Simulation summary

formula & space group & method & remark & result & measured \\
\hline
KPrP4O12 & C2/c & r²SCAN & - & elastic tensor component C44 26.1 GPa; elastic tensor component C55 27.4 GPa; elastic tensor component C66 22.8 GPa; elastic tensor component C15 -2.1 GPa; elastic tensor component C25 3.2 GPa; elastic tensor component C35 -0.7 GPa & - \\
RuSbAs & Pmn21 & r²SCAN & - & convex hull distance ΔE_hull 23 meV per atom; cohesive energy (E_coh) 4.25 eV per atom; volumetric mass density 8.61 g/cc; energy of formation including the spin-orbit interaction -0.344 eV per atom & RuSbAs (loellingite, Pnnm): density = 8.45 g/cm³ (298 K) \\
Ni2Fe3Sn(PO4)6 & R3 & r²SCAN+U & - & electronic density of states at the Fermi level N(E_F) 0.27 per eV per atom & - \\
Y2MnFe & R3m & r²SCAN+rVV10 & - & average net Bader charge per Y atom 1.05 e; average net Bader charge per Mn atom -0.90 e; average net Bader charge per Fe atom -1.21 e & - \\
AgTeSe2 & Pmn21 & r²SCAN+rVV10 & - & silver 4d occupation number per atom 9.8; barycentre of the filled part of the Ag 4d band referenced to the Fermi energy -3.53 eV; tellurium 5s occupation number per atom 1.9; barycentre of the filled part of the Te 5s band referenced to the Fermi energy -11.57 eV; tellurium 5p occupation number per atom 3.6; barycentre of the filled part of the Te 5p band referenced to the Fermi energy -3.62 eV & - \\
MgPt2P & Pnma & r²SCAN & - & unscreened free-carrier plasma energy ħω_p 2.90 eV; minimum unscreened ħω_p over polarizations 1.66 eV; energy of the lowest plasmon mode 20.41 eV; α_s (opaque sample) 51 %; luminous transmittance of a 10 nm thick film 35 %; energy width ΔE of the hyperbolic window 0.00 eV & - \\
Co2PdPt4Cu & P4mm & r²SCAN & - & resistivity–mean free path product along the worst axis 16.7 ×10⁻¹⁶ Ω m²; spin polarization of the current 32 % & - \\
InGaSn & I4mm & r²SCAN & - & mean Bader atomic volume of indium 24.4 Å^3; mean Bader atomic volume of gallium 20.7 Å^3; mean Bader atomic volume of tin 26.7 Å^3 & - \\
La2S3 & Pnma & HSE & - & calculated minimum vertical gap between the valence and conduction bands 1.73 eV; calculated band gap in the presence of spin-orbit coupling 1.69 eV & La2S3 (phase not stated): band gap = 2.8 eV; La2S3 (γ, Th3P4-defect structure, I-43d): optical gap = 2.8 eV \\
Y6GeP2S3 & C2/m & r²SCAN & metallic, and in good metals electrons carry most of the heat & K/μ 1.46; longitudinal sound velocity 5.97 km/s; sound velocity v_T (shear mode) 3.58 km/s; average acoustic velocity 3.96 km/s; Debye temperature 417 K; κ_ph,min 0.91 W/(m K) & - \\
YCd2SbO6 & R3 & r²SCAN & - & atomic volume 13.2 Å³ per atom & - \\
ZnIn5Se8 & F-43m & r²SCAN+rVV10 & - & electric field gradient (EFG) V_zz at zinc nuclei 0.00 ×10²¹ V/m² & - \\